First-principles data

- W3MoSe4Te4 (space group Cm): MACE-MPA-0+D3(BJ) (machine-learned potential) (remark: without LO-TO splitting) highest zone-center phonon frequency 285 cm-1